DFT results

cubic Ni$_{6}$PtSb (space group Fm$\bar{3}$m) by DFT (r2SCAN) → real dielectric function ε$_{1}$(633 nm) -12, imaginary part of the dielectric function at 633 nm 18
hexagonal NbRhIn (space group P6$_{3}$/mmc) by DFT (r2SCAN) → real dielectric function ε$_{1}$(633 nm) -1.2, imaginary part of the dielectric function at 633 nm 30
monoclinic Zr$_{5}$NbC$_{6}$ (space group C2/m) by DFT (r2SCAN) → real dielectric function ε$_{1}$(633 nm) 7.2, imaginary part of the dielectric function at 633 nm 14
rhombohedral Sc$_{3}$NbNi$_{8}$ (space group R3m) by DFT (r2SCAN) → real dielectric function ε$_{1}$(633 nm) -17, imaginary part of the dielectric function at 633 nm 24
hexagonal Ca$_{2}$Mg$_{6}$Ge$_{3}$ (space group P$\bar{6}$2m) by DFT (r2SCAN) → real dielectric function ε$_{1}$(633 nm) 11, imaginary part of the dielectric function at 633 nm 18
orthorhombic Pt$_{5}$AgP$_{2}$ (space group Immm) by DFT (r2SCAN) → real dielectric function ε$_{1}$(633 nm) 3.2, imaginary part of the dielectric function at 633 nm 19
Y8Si3Te4Se (space group R-3m) by r2SCAN+rVV10 → real dielectric function ε$_{1}$(633 nm) 5.7, imaginary part of the dielectric function at 633 nm 11
tetragonal CaPt$_{3}$P (space group I4mm) by DFT (r2SCAN) → real dielectric function ε$_{1}$(633 nm) -2.9, imaginary part of the dielectric function at 633 nm 21
monoclinic La$_{8}$PtGa$_{2}$ (space group C2/m) by DFT (r2SCAN) → real dielectric function ε$_{1}$(633 nm) -7.9, imaginary part of the dielectric function at 633 nm 25
tetragonal SrRu$_{4}$Sn$_{6}$ (space group I$\bar{4}$2m) by DFT (r2SCAN) → real dielectric function ε$_{1}$(633 nm) 14, imaginary part of the dielectric function at 633 nm 13
tetragonal Ti$_{2}$Ni$_{2}$CuAl$_{5}$ (space group P4/mbm) by DFT (r2SCAN) → real dielectric function ε$_{1}$(633 nm) -5.9, imaginary part of the dielectric function at 633 nm 23
orthorhombic MgAg$_{3}$Sn (space group Cmcm) by DFT (r2SCAN) → real dielectric function ε$_{1}$(633 nm) -13, imaginary part of the dielectric function at 633 nm 19
orthorhombic Y$_{2}$Sc$_{3}$Pd$_{4}$Si$_{6}$ (space group Immm) by DFT (r2SCAN) → real dielectric function ε$_{1}$(633 nm) 7.8, imaginary part of the dielectric function at 633 nm 18
tetragonal La$_{2}$Pd$_{4}$AgSi$_{3}$ (space group P$\bar{4}$m2) by DFT (r2SCAN) → real dielectric function ε$_{1}$(633 nm) -1.4, imaginary part of the dielectric function at 633 nm 11
Mg2Ir3PtSi4 (space group P-4m2) by DFT (r2SCAN) → real dielectric function ε$_{1}$(633 nm) -3.9, imaginary part of the dielectric function at 633 nm 22
Y3IrGe3 (space group C2/m) by DFT (r2SCAN) → real dielectric function ε$_{1}$(633 nm) 5.9, imaginary part of the dielectric function at 633 nm 12